{"compound": "Tc3Ba4O12", "space_group": "R-3m, rhombohedral", "method": "r2SCAN meta-GGA", "remark": "the magnetic order is undecided", "largest atom-resolved magnetic moment [μB]": 1.31, "μ_0M_s [T]": 0.00}
{"compound": "BaBi2O5", "space_group": "Cmcm", "system": "(010) surface", "method": "r2SCAN meta-GGA", "surface energy σ [J m-2]": 0.48}